HSE06 run on Rb₂ThPbS₄ [P2/m, #10] finished: computed widest gap in the density of states around EF = 2.602 eV, computed occupied-unoccupied gap = 2.602 eV
TASK run on FrSrF₃ [Pm3̄m, #221], V_Fr⁰, 35-atom supercell finished: computed widest gap in the density of states around EF = 9.561 eV, computed occupied-unoccupied gap = 0.000 eV